Computed values

single-layer SnS with the SnS structure, ε_armchair = -2%, zigzag axis fixed, relaxed from a polar configuration | GGA-PBEsol (remark: not checked against measurements; it has no polar well) | lattice constant along the armchair direction: 4.006 angstrom | lattice constant along the zigzag direction: 4.045 angstrom | vertical distance between the topmost and bottommost atoms: 2.88 angstrom | armchair component of the polar cation displacement: 0.004 angstrom | σ_armchair (2D, tension positive): -0.61 N/m | σ_2D along the zigzag direction (tensile > 0): -0.38 N/m
the reaction CH3CH2CH2C* → CH3CH2CHC* + H* on Rh(211) | rev-vdW-DF2 (remark: not checked against measurements) | reaction energy with each species adsorbed separately: -0.13 eV